Relaxed structures from a DFT study of Cu substituting for Al at the coincidence interface of IrAl(110) with O-terminated α-quartz SiO2(0001)

They can include metastable forms and reference structures, such as a clean host or a free molecule. Learned potentials proposed many of the starting structures, and made any amorphous part.

A slab (Al62CuIr63O72Si30), relaxed in r2SCAN with the first 38 atoms held:
228
Lattice="0 8.4671 0 -14.9678 0 0 0 0 37.18" pbc="T T F"
Si -12.215 1.579 15.008
Si -9.733 5.807 15.061
Si -14.733 5.739 15.227
Si -7.29 1.727 15.259
Si -2.18 1.705 15.303
Si -4.706 5.992 15.285
O -13.592 0.952 15.493
O -0.994 4.904 15.822
O -10.976 5.304 15.922
O -5.91 1.82 16.134
O -8.476 5.984 16.102
O -3.346 6.146 16.165
O -8.473 1.477 16.342
O -11.264 1.665 16.34
O -3.3 1.253 16.43
O -0.937 1.65 16.403
O -5.817 5.534 16.43
O -13.713 5.913 16.502
Al -14.182 0.908 17.114
Al -2.096 5.154 17.146
Al -4.886 0.878 17.309
Al -7.585 5.045 17.321
Al -10.785 0.637 17.728
Al -10.874 5.057 17.655
Al -1.925 0.715 17.847
Al -7.863 0.76 17.882
Al -13.788 4.834 17.921
Ir -12.205 2.905 18.034
Al -4.857 4.988 17.969
Ir -9.213 7.127 18.039
Ir -6.293 2.949 18.109
Ir -0.476 2.998 18.096
Ir -9.199 3.079 18.081
Ir -3.297 3.081 18.127
Ir -3.395 7.19 18.108
Ir -12.468 7.272 18.088
Ir -6.241 7.305 18.103
Ir -0.278 7.27 18.103
O -8.782 2.974 6.511
O -11.353 7.248 6.54
O -6.068 7.252 6.507
O -13.941 2.916 6.644
O -3.56 3.076 6.626
O -1.343 7.327 6.619
O -4.602 2.253 7.546
O -7.074 6.506 7.527
O -12.175 6.41 7.649
O -2.259 6.455 7.622
O -9.659 2.239 7.651
O -14.811 2.133 7.754
Si -8.688 3.486 8.042
Si -11.266 7.683 8.095
Si -6.127 7.719 8.052
Si -13.862 3.382 8.191
Si -3.711 3.45 8.191
Si -1.346 7.673 8.198
O -6.765 0.64 8.499
O -9.307 4.872 8.515
O -11.972 0.53 8.649
O -14.522 4.741 8.697
O -4.415 4.792 8.685
O -2.05 0.509 8.785
O -7.416 3.152 8.979
O -9.956 7.381 8.992
O -12.587 3.053 9.12
O -4.961 7.349 9.105
O -0.109 7.29 9.158
O -2.58 3.053 9.273
Si -6.922 1.761 9.641
Si -9.428 6.001 9.656
Si -12.033 1.679 9.776
Si -14.524 5.913 9.803
Si -4.469 5.966 9.783
Si -2.072 1.655 9.912
O -10.566 1.951 10.393
O -5.518 2.028 10.406
O -13.039 6.184 10.369
O -3.013 6.209 10.444
O -7.995 6.26 10.368
O -0.61 1.886 10.551
O -8.015 1.248 10.71
O -10.499 5.493 10.754
O -13.055 1.2 10.942
O -0.548 5.469 11.015
O -5.509 5.553 10.952
O -3.107 1.205 11.083
Si -9.445 1.413 11.43
Si -11.937 5.698 11.454
Si -7.003 5.727 11.533
Si -4.591 1.521 11.633
Si -2.016 5.739 11.629
Si -14.476 1.465 11.661
O -9.861 8.439 12.018
O -12.393 4.292 12.091
O -7.498 4.297 12.092
O -5.232 0.206 12.311
O -2.581 4.403 12.341
O -14.946 0.128 12.434
O -9.31 2.476 12.637
O -11.837 6.822 12.606
O -14.353 2.67 12.728
O -1.959 6.902 12.746
O -4.508 2.666 12.773
O -6.984 6.783 12.764
Si -10.816 7.914 13.216
Si -8.434 3.673 13.255
Si -13.299 3.752 13.312
Si -6.14 7.972 13.446
Si -3.547 3.759 13.459
Si -0.988 7.941 13.508
O -11.606 0.705 13.804
O -9.402 4.803 13.839
O -14.097 4.981 13.963
O -7.146 0.541 14.161
O -1.944 0.604 14.171
O -4.498 4.86 14.161
O -12.37 3.078 14.432
O -9.95 7.266 14.4
O -7.51 3.116 14.465
O -2.626 3.064 14.601
O -5.148 7.372 14.591
O -0.202 7.2 14.693
Ir -9.326 0.697 20.048
Al -13.788 2.795 19.977
Al -10.787 2.823 20.024
Al -10.815 7.046 19.961
Al -1.823 7.049 20.031
Ir -12.288 0.704 20.076
Ir -6.333 0.719 20.109
Ir -3.338 0.71 20.081
Ir -0.349 0.744 20.088
Al -7.813 2.835 20.065
Al -4.822 2.811 20.083
Al -1.85 2.845 20.113
Ir -12.31 4.933 20.05
Ir -9.328 4.948 20.081
Ir -6.335 4.947 20.095
Ir -0.327 4.938 20.077
Ir -3.323 4.968 20.132
Al -7.813 7.041 20.059
Al -13.822 7.071 20.101
Al -4.83 7.072 20.112
Al -13.792 0.72 22.129
Al -10.828 0.71 22.133
Al -7.831 0.71 22.141
Al -1.841 0.716 22.132
Al -13.816 4.942 22.127
Al -10.804 4.947 22.13
Al -4.83 0.713 22.161
Ir -12.309 2.833 22.169
Ir -9.319 2.812 22.182
Ir -6.332 2.829 22.206
Ir -3.34 2.831 22.202
Ir -0.327 2.822 22.193
Al -7.837 4.951 22.155
Al -4.835 4.951 22.157
Al -1.822 4.951 22.164
Ir -12.301 7.044 22.173
Ir -9.332 7.067 22.182
Ir -6.334 7.056 22.203
Ir -3.325 7.056 22.212
Ir -0.343 7.071 22.184
Ir -12.308 0.705 24.266
Ir -9.326 0.707 24.279
Ir -6.338 0.697 24.271
Ir -3.33 0.696 24.257
Ir -0.327 0.701 24.256
Al -13.807 2.828 24.294
Al -10.819 2.822 24.287
Al -7.816 2.828 24.304
Al -4.831 2.822 24.307
Al -1.832 2.819 24.291
Ir -12.307 4.938 24.263
Ir -9.321 4.937 24.278
Ir -6.326 4.95 24.294
Ir -3.333 4.929 24.289
Ir -0.338 4.944 24.272
Al -13.803 7.057 24.268
Al -10.824 7.063 24.306
Al -7.84 7.059 24.296
Al -4.822 7.054 24.315
Al -1.83 7.055 24.32
Al -13.819 0.723 26.396
Al -10.818 0.71 26.443
Al -7.82 0.715 26.416
Al -4.865 0.695 26.38
Al -1.785 0.688 26.374
Ir -3.33 2.744 26.363
Ir -12.295 2.813 26.363
Ir -9.314 2.815 26.375
Ir -6.331 2.815 26.368
Ir -0.339 2.823 26.35
Al -13.806 4.931 26.388
Al -7.817 4.942 26.425
Al -4.787 4.925 26.442
Al -1.879 4.933 26.428
Al -10.816 4.953 26.396
Ir -12.343 7.08 26.375
Ir -9.329 7.078 26.382
Ir -6.352 7.07 26.379
Ir -3.328 7.07 26.372
Ir -0.295 7.055 26.371
Ir -3.322 0.621 28.383
Ir -12.346 4.883 28.411
Ir -0.328 4.9 28.405
Ir -9.304 4.974 28.43
Ir -6.306 4.989 28.425
Ir -9.308 0.72 28.51
Ir -6.288 0.742 28.48
Ir -12.325 0.8 28.49
Ir -0.368 0.813 28.471
Ir -3.322 5.225 28.535
Al -13.842 2.828 28.608
Al -7.775 2.837 28.644
Al -10.787 2.913 28.559
Al -10.922 6.995 28.554
Al -4.937 7.103 28.631
Al -7.812 7.101 28.678
Al -1.605 7.093 28.654
Ir -4.678 2.942 28.758
Ir -2.008 2.943 28.753
Ir -13.829 7.131 28.828
Al -10.833 0.717 30.358
Al -4.752 1.171 30.418
Al -1.904 1.193 30.428
Cu -7.847 4.884 30.401
Al -13.794 5.337 30.359
Al -3.344 3.653 30.669

A slab (Al62CuIr63O72Si30), relaxed in r2SCAN with the first 38 atoms held:
228
Lattice="0 8.4671 0 -14.9678 0 0 0 0 37.18" pbc="T T F"
Si -12.215 1.579 15.008
Si -9.733 5.807 15.061
Si -14.733 5.739 15.227
Si -7.29 1.727 15.259
Si -2.18 1.705 15.303
Si -4.706 5.992 15.285
O -13.592 0.952 15.493
O -0.994 4.904 15.822
O -10.976 5.304 15.922
O -5.91 1.82 16.134
O -8.476 5.984 16.102
O -3.346 6.146 16.165
O -8.473 1.477 16.342
O -11.264 1.665 16.34
O -3.3 1.253 16.43
O -0.937 1.65 16.403
O -5.817 5.534 16.43
O -13.713 5.913 16.502
Al -14.182 0.908 17.114
Al -2.096 5.154 17.146
Al -4.886 0.878 17.309
Al -7.585 5.045 17.321
Al -10.785 0.637 17.728
Al -10.874 5.057 17.655
Al -1.925 0.715 17.847
Al -7.863 0.76 17.882
Al -13.788 4.834 17.921
Ir -12.205 2.905 18.034
Al -4.857 4.988 17.969
Ir -9.213 7.127 18.039
Ir -6.293 2.949 18.109
Ir -0.476 2.998 18.096
Ir -9.199 3.079 18.081
Ir -3.297 3.081 18.127
Ir -3.395 7.19 18.108
Ir -12.468 7.272 18.088
Ir -6.241 7.305 18.103
Ir -0.278 7.27 18.103
O -8.78 2.974 6.513
O -11.353 7.25 6.542
O -6.068 7.252 6.509
O -13.942 2.916 6.645
O -3.561 3.074 6.628
O -1.342 7.325 6.62
O -4.602 2.251 7.547
O -7.073 6.504 7.529
O -12.174 6.41 7.65
O -2.258 6.453 7.623
O -9.657 2.239 7.652
O -14.81 2.133 7.756
Si -8.686 3.486 8.044
Si -11.265 7.683 8.097
Si -6.127 7.718 8.055
Si -13.861 3.382 8.192
Si -3.712 3.449 8.193
Si -1.346 7.671 8.2
O -6.766 0.638 8.504
O -9.306 4.871 8.517
O -11.973 0.528 8.653
O -14.521 4.741 8.698
O -4.416 4.79 8.688
O -2.05 0.508 8.785
O -7.415 3.152 8.982
O -9.954 7.381 8.992
O -12.584 3.053 9.118
O -4.961 7.348 9.107
O -0.109 7.289 9.16
O -2.582 3.051 9.275
Si -6.921 1.76 9.644
Si -9.426 6.001 9.657
Si -12.032 1.68 9.778
Si -14.523 5.913 9.804
Si -4.469 5.965 9.785
Si -2.073 1.652 9.914
O -10.564 1.951 10.394
O -5.516 2.028 10.407
O -13.038 6.184 10.37
O -3.012 6.207 10.444
O -7.994 6.26 10.37
O -0.611 1.884 10.552
O -8.013 1.249 10.716
O -10.498 5.494 10.756
O -13.054 1.204 10.945
O -0.546 5.468 11.016
O -5.508 5.553 10.956
O -3.106 1.202 11.084
Si -9.445 1.413 11.432
Si -11.936 5.698 11.455
Si -7.003 5.727 11.535
Si -4.59 1.52 11.635
Si -2.015 5.739 11.63
Si -14.476 1.466 11.663
O -9.861 8.438 12.018
O -12.392 4.292 12.091
O -7.499 4.296 12.092
O -5.233 0.205 12.311
O -2.58 4.403 12.344
O -14.943 0.129 12.437
O -9.312 2.476 12.64
O -11.838 6.822 12.608
O -14.356 2.673 12.729
O -1.958 6.904 12.745
O -4.506 2.664 12.775
O -6.984 6.781 12.766
Si -10.817 7.914 13.217
Si -8.435 3.672 13.256
Si -13.299 3.752 13.313
Si -6.14 7.971 13.447
Si -3.546 3.758 13.46
Si -0.987 7.942 13.508
O -11.605 0.706 13.804
O -9.402 4.804 13.839
O -14.096 4.983 13.962
O -7.147 0.54 14.161
O -1.944 0.604 14.17
O -4.499 4.86 14.161
O -12.371 3.078 14.432
O -9.95 7.267 14.401
O -7.51 3.117 14.465
O -2.626 3.065 14.602
O -5.148 7.373 14.592
O -0.203 7.2 14.695
Ir -9.324 0.694 20.049
Al -13.788 2.793 19.975
Al -10.785 2.821 20.024
Ir -12.309 4.931 20.049
Al -10.813 7.044 19.96
Al -1.824 7.046 20.03
Ir -12.287 0.702 20.073
Ir -6.333 0.716 20.112
Ir -3.339 0.708 20.08
Ir -0.35 0.742 20.087
Al -7.812 2.832 20.066
Al -4.824 2.809 20.084
Al -1.85 2.842 20.114
Ir -9.325 4.946 20.081
Ir -6.335 4.945 20.098
Ir -0.327 4.936 20.076
Ir -3.325 4.964 20.134
Al -7.812 7.038 20.059
Al -13.823 7.068 20.099
Al -4.83 7.07 20.113
Al -13.792 0.717 22.125
Al -10.826 0.708 22.128
Al -7.83 0.706 22.144
Al -1.841 0.712 22.13
Al -13.817 4.939 22.124
Al -10.801 4.943 22.128
Al -4.828 0.709 22.161
Ir -12.309 2.83 22.165
Ir -9.317 2.809 22.185
Ir -6.334 2.824 22.214
Ir -3.339 2.827 22.203
Ir -0.325 2.818 22.193
Al -7.836 4.946 22.159
Al -4.836 4.946 22.161
Al -1.82 4.947 22.164
Ir -12.301 7.041 22.166
Ir -9.329 7.063 22.182
Ir -6.333 7.051 22.209
Ir -3.325 7.052 22.212
Ir -0.344 7.068 22.181
Ir -12.305 0.696 24.254
Ir -9.327 0.7 24.279
Ir -6.337 0.692 24.278
Ir -3.33 0.689 24.256
Ir -0.327 0.697 24.252
Al -13.799 2.826 24.301
Al -10.823 2.821 24.279
Al -7.826 2.827 24.324
Al -4.829 2.819 24.306
Al -1.829 2.815 24.289
Ir -12.308 4.941 24.251
Ir -9.321 4.937 24.278
Ir -6.326 4.942 24.305
Ir -3.33 4.923 24.289
Ir -0.336 4.94 24.272
Al -4.817 7.046 24.313
Al -1.829 7.049 24.318
Al -13.802 7.053 24.264
Al -10.822 7.058 24.3
Al -7.839 7.052 24.3
Ir -12.295 2.813 26.347
Ir -0.343 2.82 26.349
Al -13.818 0.724 26.379
Al -10.825 0.717 26.434
Al -7.82 0.713 26.405
Al -4.856 0.686 26.378
Al -1.781 0.68 26.372
Ir -3.324 2.736 26.36
Ir -9.33 2.823 26.373
Ir -6.32 2.822 26.382
Al -13.796 4.924 26.394
Al -10.827 4.934 26.385
Al -7.828 4.932 26.45
Al -4.774 4.916 26.45
Al -1.878 4.928 26.432
Ir -6.342 7.045 26.389
Ir -0.292 7.048 26.368
Ir -12.338 7.072 26.366
Ir -9.329 7.058 26.381
Ir -3.326 7.061 26.375
Ir -3.313 0.612 28.385
Ir -12.309 4.891 28.41
Ir -0.324 4.887 28.407
Ir -9.322 0.683 28.464
Ir -6.268 0.74 28.469
Ir -12.342 0.788 28.451
Ir -0.357 0.809 28.462
Al -7.843 2.78 28.533
Ir -9.346 5.011 28.478
Ir -6.315 4.968 28.503
Al -13.805 2.832 28.585
Ir -3.328 5.221 28.552
Al -10.956 7.046 28.591
Al -7.819 7.144 28.573
Al -4.929 7.103 28.646
Cu -10.78 2.888 28.721
Ir -1.999 2.935 28.747
Al -1.591 7.087 28.654
Ir -4.661 2.932 28.758
Ir -13.809 7.119 28.794
Al -10.832 0.976 30.297
Al -13.773 5.331 30.342
Al -4.745 1.167 30.419
Al -1.885 1.181 30.422
Al -7.873 4.949 30.353
Al -3.317 3.632 30.673

A slab (Al62CuIr63O72Si30), relaxed in r2SCAN with the first 38 atoms held:
228
Lattice="0 8.4671 0 -14.9678 0 0 0 0 37.18" pbc="T T F"
Si -12.215 1.579 15.008
Si -9.733 5.807 15.061
Si -14.733 5.739 15.227
Si -7.29 1.727 15.259
Si -2.18 1.705 15.303
Si -4.706 5.992 15.285
O -13.592 0.952 15.493
O -0.994 4.904 15.822
O -10.976 5.304 15.922
O -5.91 1.82 16.134
O -8.476 5.984 16.102
O -3.346 6.146 16.165
O -8.473 1.477 16.342
O -11.264 1.665 16.34
O -3.3 1.253 16.43
O -0.937 1.65 16.403
O -5.817 5.534 16.43
O -13.713 5.913 16.502
Al -14.182 0.908 17.114
Al -2.096 5.154 17.146
Al -4.886 0.878 17.309
Al -7.585 5.045 17.321
Al -10.785 0.637 17.728
Al -10.874 5.057 17.655
Al -1.925 0.715 17.847
Al -7.863 0.76 17.882
Al -13.788 4.834 17.921
Ir -12.205 2.905 18.034
Al -4.857 4.988 17.969
Ir -9.213 7.127 18.039
Ir -6.293 2.949 18.109
Ir -0.476 2.998 18.096
Ir -9.199 3.079 18.081
Ir -3.297 3.081 18.127
Ir -3.395 7.19 18.108
Ir -12.468 7.272 18.088
Ir -6.241 7.305 18.103
Ir -0.278 7.27 18.103
O -8.785 2.973 6.509
O -11.349 7.252 6.536
O -6.067 7.252 6.503
O -13.937 2.915 6.641
O -3.561 3.071 6.625
O -1.344 7.322 6.616
O -4.601 2.248 7.547
O -7.072 6.503 7.522
O -9.66 2.238 7.65
O -12.171 6.412 7.643
O -2.257 6.451 7.622
O -14.808 2.132 7.751
Si -8.688 3.484 8.04
Si -6.126 7.717 8.05
Si -11.262 7.684 8.092
Si -13.859 3.381 8.188
Si -3.71 3.447 8.19
Si -1.345 7.67 8.195
O -6.766 0.635 8.499
O -9.305 4.87 8.514
O -11.971 0.528 8.649
O -14.519 4.74 8.693
O -4.415 4.788 8.684
O -2.049 0.506 8.781
O -7.415 3.149 8.975
O -9.952 7.381 8.988
O -12.583 3.053 9.116
O -4.959 7.346 9.101
O -0.106 7.289 9.154
O -2.578 3.051 9.27
Si -6.921 1.759 9.639
Si -9.425 6.001 9.653
Si -12.03 1.679 9.774
Si -14.521 5.912 9.799
Si -4.467 5.964 9.78
Si -2.071 1.651 9.91
O -10.563 1.951 10.391
O -5.516 2.027 10.402
O -13.036 6.183 10.366
O -3.011 6.205 10.441
O -7.993 6.26 10.365
O -0.609 1.881 10.549
O -8.012 1.249 10.711
O -10.497 5.495 10.753
O -13.052 1.203 10.941
O -0.545 5.468 11.011
O -5.507 5.553 10.951
O -3.105 1.203 11.08
Si -9.443 1.414 11.429
Si -11.935 5.7 11.451
Si -7.002 5.728 11.531
Si -4.589 1.522 11.631
Si -2.012 5.741 11.627
Si -14.473 1.467 11.66
O -9.859 8.44 12.018
O -12.389 4.294 12.091
O -7.497 4.299 12.092
O -5.231 0.21 12.312
O -2.576 4.407 12.345
O -14.939 0.132 12.438
O -9.31 2.478 12.636
O -11.837 6.825 12.603
O -14.353 2.676 12.723
O -1.955 6.908 12.738
O -4.504 2.67 12.767
O -6.983 6.785 12.761
Si -10.816 7.915 13.215
Si -8.433 3.674 13.254
Si -13.297 3.754 13.311
Si -6.139 7.973 13.446
Si -3.544 3.76 13.458
Si -0.985 7.944 13.507
O -11.605 0.706 13.804
O -9.402 4.803 13.84
O -14.095 4.983 13.963
O -7.146 0.54 14.162
O -1.942 0.605 14.17
O -4.498 4.86 14.161
O -12.371 3.077 14.43
O -9.95 7.266 14.399
O -7.509 3.116 14.464
O -2.626 3.064 14.601
O -5.148 7.372 14.59
O -0.203 7.199 14.693
Al -13.787 2.794 19.976
Al -10.786 2.821 20.025
Al -10.814 7.044 19.962
Al -1.823 7.046 20.029
Ir -12.287 0.702 20.076
Ir -9.326 0.695 20.052
Ir -6.335 0.717 20.11
Ir -3.339 0.708 20.078
Ir -0.348 0.742 20.087
Al -7.813 2.833 20.066
Al -4.824 2.809 20.082
Al -1.85 2.842 20.112
Ir -12.309 4.931 20.052
Ir -9.328 4.947 20.084
Ir -6.337 4.946 20.096
Ir -0.327 4.937 20.076
Ir -3.324 4.964 20.13
Al -7.814 7.039 20.06
Al -13.821 7.069 20.1
Al -4.831 7.07 20.112
Al -13.792 0.718 22.128
Al -10.828 0.707 22.134
Al -7.831 0.707 22.146
Al -1.841 0.712 22.128
Al -13.816 4.94 22.125
Al -10.803 4.944 22.133
Al -4.83 0.709 22.157
Ir -12.309 2.83 22.17
Ir -9.319 2.809 22.189
Ir -6.334 2.825 22.209
Ir -3.34 2.827 22.197
Ir -0.326 2.819 22.19
Al -7.837 4.947 22.159
Al -4.836 4.947 22.157
Al -1.822 4.948 22.161
Ir -12.301 7.042 22.175
Ir -9.331 7.064 22.19
Ir -6.336 7.053 22.208
Ir -3.325 7.051 22.205
Ir -0.343 7.068 22.183
Ir -3.33 0.686 24.246
Ir -12.308 0.703 24.268
Ir -9.327 0.705 24.292
Ir -6.336 0.695 24.277
Ir -0.328 0.701 24.256
Al -13.811 2.824 24.296
Al -10.822 2.821 24.286
Al -7.813 2.827 24.312
Al -4.826 2.82 24.297
Al -1.832 2.816 24.281
Ir -12.311 4.934 24.262
Ir -9.321 4.934 24.289
Ir -6.326 4.943 24.299
Ir -3.331 4.927 24.283
Ir -0.338 4.938 24.269
Al -4.818 7.047 24.308
Al -13.806 7.054 24.269
Al -10.827 7.059 24.307
Al -7.837 7.054 24.305
Al -1.829 7.051 24.316
Ir -3.324 2.74 26.342
Al -13.823 0.722 26.394
Al -10.826 0.705 26.445
Al -7.816 0.712 26.412
Al -4.849 0.69 26.375
Al -1.79 0.681 26.372
Ir -12.299 2.811 26.365
Ir -9.317 2.826 26.387
Ir -6.304 2.827 26.385
Ir -0.364 2.823 26.364
Al -13.811 4.926 26.386
Al -7.814 4.938 26.449
Al -4.767 4.922 26.445
Al -1.893 4.935 26.426
Al -10.829 4.95 26.392
Ir -6.339 7.048 26.387
Ir -0.298 7.049 26.369
Ir -12.345 7.073 26.378
Ir -9.331 7.061 26.398
Ir -3.329 7.072 26.369
Ir -3.316 0.636 28.379
Ir -12.345 4.879 28.417
Ir -0.334 4.914 28.398
Ir -9.327 0.722 28.505
Ir -6.264 0.728 28.461
Ir -12.335 0.803 28.494
Ir -0.367 0.798 28.462
Ir -9.319 4.968 28.495
Ir -6.304 4.992 28.505
Ir -3.337 5.185 28.524
Al -13.862 2.829 28.611
Al -7.76 2.781 28.551
Al -10.811 2.901 28.57
Al -10.955 7.005 28.566
Al -1.645 7.092 28.649
Al -7.803 7.158 28.576
Ir -1.989 2.96 28.74
Al -4.892 7.108 28.664
Ir -4.671 2.95 28.755
Ir -13.841 7.131 28.834
Al -10.84 0.718 30.366
Al -4.753 1.193 30.427
Al -1.882 1.214 30.432
Al -7.828 4.968 30.368
Al -13.817 5.332 30.36
Cu -3.32 3.213 30.819
